Simulation summary

- gas-phase ion-pair formation e⁻ + AlMe(OSiH3) → Al(OSiH3)⁺ + CH3⁻ + e⁻: B2GP-PLYP-D3(BJ)//ωB97X-D3(BJ) (remark: not checked against measurements) 0 K thermochemical threshold energy 10.19 eV
- the gas-phase dissociation InH3(NH3)⁺ (in loosely held pieces) → InH2(NH3) + H⁺: ωB97M-V//ωB97X-D3(BJ) (remark: not checked against measurements) dissociation energy (T = 0 K) 8.66 eV